First-principles data

Formula & Symmetry & System & Functional & Result & expt. \\
\hline
NaZn2Cl5 & P21 & - & r²SCAN+rVV10 & lowest optical vibration at Γ 42 cm⁻¹; highest vibration at Γ, with the longitudinal shift 350 cm⁻¹ & - \\
NH4BF4 & Pnma & - & r²SCAN & density 1.99 g/cm³; energy above competing phases -69 meV/atom; cohesive energy 4.27 eV/atom & density = 1.851 g/cm³ (orthorhombic) \\
LuAg2In & Fm-3m & - & r²SCAN & phonon-limited resistivity at 300 K along the best direction in r2SCAN 18.13 μΩ cm; ratio of the highest to the lowest resistivity by direction in r2SCAN 1; phonon-limited resistivity at 77 K by Ziman's formula in r2SCAN 4.02 μΩ cm; rise of the phonon-limited resistivity with temperature at 300 K in r2SCAN 0.341 % per K; Drude lifetime of the electrons at 300 K in r2SCAN 10.2 fs; plasma energy in r2SCAN 5.16 eV & - \\
Na5Li3Nb8O24 & Pm & - & r²SCAN & density 4.55 g/cm³; energy above competing phases 30 meV/atom; cohesive energy 5.98 eV/atom & - \\
YPt3H & P6_3/mmc & - & r²SCAN & resistivity at 300 K of a square wire 8 nm wide in r2SCAN 14.6 μΩ cm & - \\
jalpaite Ag3CuS2 & - & - & r²SCAN & magnetic moment 0.00 μB/atom & - \\
Li2SbTe9 & P-3m1 & - & r²SCAN+rVV10 & volume 29.8 Å³/atom & - \\
Li2BaGeO4 & P6_3cm & - & r²SCAN & electronic permittivity by r2SCAN 3.06 & - \\
SrTl3 & Pm-3m & - & r²SCAN & formation energy -0.31 eV/atom & - \\
tantalum oxide trifluoride & Cmcm & - & r²SCAN+rVV10 & volume 12.8 Å³/atom & - \\
GaSbO3 & Pnma & temperature: 300 & Boltzmann equation in PET-MAD, on a structure that the potential relaxed and DFT didn't & share of the lattice thermal conductivity that is tunnelling between modes at 300 K by the Boltzmann equation in a learned potential 21 %; share of the heat-carrying phonons' scattering that is by four-phonon collisions at 300 K by the Boltzmann equation in a learned potential 5 %; free path beyond which half of the heat is carried at 300 K by the Boltzmann equation in a learned potential 6.1 nm & - \\
ZrBe2 & P6/mmm & - & r²SCAN & computed band gap 0.00 eV & - \\
Pd2Cu3Zn4In & R-3m & - & r²SCAN & volume 13.9 Å³/atom & - \\
Th2AgSi3 & P-6m2 & - & GGA-PBEsol & resistivity at 300 K of a square wire 8 nm wide 24.2 μΩ cm & - \\
CsSnVO4 & P-3m1 & - & r²SCAN+rVV10 & density 3.93 g/cm³; cohesive energy 5.16 eV/atom & - \\
BaMgS2 & Cmc2_1 & - & r²SCAN+rVV10 & static dielectric constant 13.7 & - \\
palladium monotelluride & R3m & - & r²SCAN & density 8.55 g/cm³; energy above competing phases 5 meV/atom; cohesive energy 3.55 eV/atom; states at Fermi level 0.42 per eV per atom & PdTe (P63/mmc): cohesive energy = 626 kJ/mol (heats of formation); PdTe (kotulskite, nickeline type, P63/mmc): density = 9.18 g/cm³ \\
CaNi2Si & P6_3/mmc & - & r²SCAN & root-mean-square Fermi velocity 6.00 10⁵ m/s & - \\
NKN & R3 & - & a switching path (energies and Berry phases in r²SCAN+rVV10) & ideal switching field 2.9 MV/cm & - \\
Rb2Te7 & P4/m & - & r²SCAN+rVV10 & least plasma energy over polarisations 1.69 eV; share of sunlight that a flat surface absorbs 27 %; plasmonic quality −ε1/ε2 at 1064 nm 5.11; reflectance at 1064 nm 88 %; transmittance of daylight through a film 10 nm thick 71 %; contrast of the reflectance between polarisations at 1064 nm 21 points & - \\
ZrSBr & Pmmn & - & r²SCAN+rVV10 & width of the clear window above the lowest plasmon 0.29 eV; width of the hyperbolic range of photon energy 1.91 eV; chroma C* 21; lightness L* 60; redness a* 20; yellowness b* 6 & - \\
Rb2SeI2Cl4 & I4/m & - & a fit to the RPA's screening (on r²SCAN's bands) & inverse range of the screening 1.16 Å⁻¹ & - \\
AgAlGe & Ima2 & - & r²SCAN & mean absorption of a small sphere in water from 700 to 1350 nm 2.4 μm² per μm³; mean absorption of a small sphere in water from 400 to 700 nm 8.6 μm² per μm³ & - \\
PtO2 & Pnnm & - & r²SCAN & formation energy -0.59 eV/atom & PtO2 (phase not stated): formation enthalpy = -133.3 kJ/mol, or -0.4605 eV/atom \\